DFT results

formula, space group, case, functional, remark, result
B3Ir2, P6_3/mmc, "neutral O_i, 70 atoms/cell", GGA-PBEsol, "doubtful: the cells may differ in a second way, such as a distortion that only some of them made, so their differences needn't come from the stated change", mean density of states in a window of roughly ±0.4 eV centred on EF 0.209 states/eV per atom
Ba3SSe2, C2/c, "As_S, 1/6 substitution", r2SCAN meta-GGA, -, total spin magnetic moment of the cell 1 μB
Ga3Sc5, C2/m, "Hf_Sc (site 3 of 4), 1/20 substitution", r2SCAN meta-GGA, -, mean density of states in a window of roughly ±0.4 eV centred on EF 0.795 states/eV per atom
YPd2Sb, -, "(11-20) film, about 11 Å thick (on the ordered crystal's own axes)", BLYP, -, calculated VBM–CBM gap 0.00 eV